Computed values

- the gas-phase dissociative ionization e⁻ + Pt(MeCp)Me → Pt(MeCp)⁺ + CH3 + 2 e⁻: B2GP-PLYP-D3(BJ)//ωB97X-D3(BJ) (remark: not checked against measurements; a ground state's spin is unsure) thermochemical reaction threshold ΔE(0 K) 9.60 eV
- gas-phase reaction e + Rh(SiH₃) → SiH₃⁺ + Rh + 2e: CCSD(T)//ωB97X-D3(BJ) (remark: not checked against measurements; a ground state's spin is unsure; an atom's spin-orbit lowering may be too small) thermochemical reaction threshold ΔE(0 K) 10.94 eV
- gas-phase ion-pair formation e⁻ + AlMe(iBu) → AlMe⁺ + iBu⁻ + e⁻: PBE0-D3(BJ)//ωB97X-D3(BJ) (remark: not checked against measurements) thermochemical reaction threshold ΔE(0 K) 9.52 eV
- the gas-phase dissociative ionization e⁻ + Sn(NH2)3 → Sn(NH2)2⁺ + NH2 + 2 e⁻: PBE0-D3(BJ)//ωB97X-D3(BJ) (remark: not checked against measurements) thermochemical reaction threshold ΔE(0 K) 9.62 eV
- formation of the IrF₅⁺/F⁻ ion pair in electron collisions with free IrF₆ molecules: PBE0-D3(BJ)//ωB97X-D3(BJ) (remark: not checked against measurements) thermochemical reaction threshold ΔE(0 K) 11.80 eV
- gas-phase dissociative electron attachment e⁻ + Ir(Me-amd)(cod) → Ir(Me-amd)⁻ (rearranged) + cod, Me-amd: N,N'-dimethylacetamidinato, cod: 1,5-cyclooctadiene: B2GP-PLYP-D3(BJ)//ωB97X-D3(BJ) (remark: not checked against measurements; includes a large, rough spin-orbit shift; spin-contaminated) thermochemical reaction threshold ΔE(0 K) 4.68 eV
- e + GaFCl₂ → F + GaCl₂+ + 2e (dissociative ionization, gas phase): ωB97M-V//ωB97X-D3(BJ) (remark: not checked against measurements) thermochemical reaction threshold ΔE(0 K) 13.27 eV
- gas-phase dissociative electron attachment e⁻ + GeHMe2Cl → GeMe2Cl⁻ + H: CCSD(T)//ωB97X-D3(BJ) (remark: not checked against measurements) thermochemical reaction threshold ΔE(0 K) 1.53 eV
- gas-phase dissociative ionization e⁻ + ZnEt(NHMe) → ZnEt⁺ + NHMe + 2 e⁻: B2GP-PLYP-D3(BJ)//ωB97X-D3(BJ) (remark: not checked against measurements) thermochemical reaction threshold ΔE(0 K) 10.10 eV
- gas-phase dissociative electron attachment e⁻ + TiCpH3 → TiH3⁻ + Cp: ωB97M-V//ωB97X-D3(BJ) (remark: not checked against measurements; unsure, as CCSD(T) disagrees) thermochemical reaction threshold ΔE(0 K) 2.59 eV
- e + AsH₂ → H + AsH+ + 2e (dissociative ionization, gas phase): B2GP-PLYP-D3(BJ)//ωB97X-D3(BJ) (remark: not checked against measurements) thermochemical reaction threshold ΔE(0 K) 12.34 eV
- gas-phase dissociative electron attachment e⁻ + IrCp(CO)(PH3) → Ir(CO)(PH3)⁻ + Cp: r2SCAN-D4//ωB97X-D3(BJ) (remark: not checked against measurements) thermochemical reaction threshold ΔE(0 K) 2.45 eV
- gas-phase dissociative electron attachment e⁻ + GaH2(OMe) → GaH(OMe)⁻ + H: PBE0-D3(BJ)//ωB97X-D3(BJ) (remark: not checked against measurements) thermochemical reaction threshold ΔE(0 K) 1.77 eV
- formation of the GeBr₃⁺/Cl⁻ ion pair in electron collisions with free GeClBr₃ molecules: B2GP-PLYP-D3(BJ)//ωB97X-D3(BJ) (remark: not checked against measurements) thermochemical reaction threshold ΔE(0 K) 8.17 eV
- gas-phase ion-pair formation e⁻ + ZnCl(NEtMe) → ZnCl⁻ + NEtMe⁺ (rearranged) + e⁻: CCSD(T)//ωB97X-D3(BJ) (remark: not checked against measurements) thermochemical reaction threshold ΔE(0 K) 6.23 eV
- the gas-phase ion-pair formation e⁻ + GaF3(py) → GaF2(py)⁺ + F⁻ + e⁻, py: pyridine: PBE0-D3(BJ)//ωB97X-D3(BJ) (remark: not checked against measurements) thermochemical reaction threshold ΔE(0 K) 8.67 eV
- gas-phase dissociative electron attachment e⁻ + GeMe3(O2CH) → GeMe3⁻ + O2CH: ωB97M-V//ωB97X-D3(BJ) (remark: not checked against measurements) thermochemical reaction threshold ΔE(0 K) 3.39 eV
- gas-phase dissociative electron attachment e⁻ + MeSO3H → CH3SO2⁻ + OH, parent molecule: methanesulfonic acid: ωB97M-V//ωB97X-D3(BJ) (remark: not checked against measurements) thermochemical reaction threshold ΔE(0 K) 1.30 eV
- gas-phase dissociative electron attachment e⁻ + MoO2Cl2(py) → MoOCl2(py)⁻ + O, py: pyridine: PBE0-D3(BJ)//ωB97X-D3(BJ) (remark: not checked against measurements) thermochemical reaction threshold ΔE(0 K) 3.66 eV
- gas-phase dissociative electron attachment e⁻ + MgCl(OEt) → MgCl + OEt⁻: B2GP-PLYP-D3(BJ)//ωB97X-D3(BJ) (remark: not checked against measurements) thermochemical reaction threshold ΔE(0 K) 2.42 eV
- dissociative electron attachment to gas-phase C₂H₃Cl yielding C₂H₃⁻ + Cl, parent molecule: chloroethylene: ωB97M-V//ωB97X-D3(BJ) (remark: not checked against measurements) thermochemical reaction threshold ΔE(0 K) 3.37 eV
- gas-phase dissociative electron attachment e⁻ + InMe2(CF3) → InMe(CF3) + CH3⁻: PBE0-D3(BJ)//ωB97X-D3(BJ) (remark: not checked against measurements) thermochemical reaction threshold ΔE(0 K) 2.68 eV
- RuCl₄ + O⁻ channel of DEA to gaseous RuOCl₄: B2GP-PLYP-D3(BJ)//ωB97X-D3(BJ) (remark: not checked against measurements; a ground state's spin is unsure) thermochemical reaction threshold ΔE(0 K) 2.47 eV
- gas-phase dissociative ionization e⁻ + Si(vinyl)F3 → Si(vinyl)F2 + F⁺ + 2 e⁻: r2SCAN-D4//ωB97X-D3(BJ) (remark: not checked against measurements) thermochemical reaction threshold ΔE(0 K) 24.36 eV
- gas-phase dissociative ionization e⁻ + InBr3(NCMe) → InBr2(NCMe) + Br⁺ + 2 e⁻, NCMe: acetonitrile: B2GP-PLYP-D3(BJ)//ωB97X-D3(BJ) (remark: not checked against measurements) thermochemical reaction threshold ΔE(0 K) 15.11 eV
- the gas-phase dissociative ionization e⁻ + C2F5COF → CF2CF2CFO⁺ (rearranged) + F + 2 e⁻, parent molecule: pentafluoropropionyl fluoride: PBE0-D3(BJ)//ωB97X-D3(BJ) thermochemical reaction threshold ΔE(0 K) 13.93 eV
- electron-induced dipolar dissociation of gaseous SiH(CF₃) into H⁻ and rearranged Si(CF₃)⁺: PBE0-D3(BJ)//ωB97X-D3(BJ) (remark: not checked against measurements) thermochemical reaction threshold ΔE(0 K) 9.30 eV
- gas-phase ion-pair formation e⁻ + Ru(acac)2(CO)2 → Ru(acac)(CO)2⁺ + acac⁻ + e⁻, acac: acetylacetonato: ωB97M-V//ωB97X-D3(BJ) (remark: not checked against measurements) thermochemical reaction threshold ΔE(0 K) 7.97 eV
- e + CF₃OCH₃ → H + CF₃OCH₂+ + 2e (dissociative ionization, gas phase), parent molecule: methyl trifluoromethyl ether: PBE0-D3(BJ)//ωB97X-D3(BJ) thermochemical reaction threshold ΔE(0 K) 12.30 eV
- gas-phase dipolar dissociation e⁻ + Mo(C₆H₆)(CO)₃ → Mo(C₆H₆)(CO)₂⁻ + CO⁺ + e⁻: ωB97M-V//ωB97X-D3(BJ) (remark: not checked against measurements) thermochemical reaction threshold ΔE(0 K) 15.23 eV
- gas-phase dissociative electron attachment e⁻ + TeH(SiMe3) → Te(SiMe3) + H⁻: r2SCAN-D4//ωB97X-D3(BJ) (remark: not checked against measurements) thermochemical reaction threshold ΔE(0 K) 2.02 eV
- the gas-phase dissociative ionization e⁻ + SnCl4(PMe3) → SnCl4 + PMe3⁺ + 2 e⁻: ωB97M-V//ωB97X-D3(BJ) (remark: not checked against measurements) thermochemical reaction threshold ΔE(0 K) 8.65 eV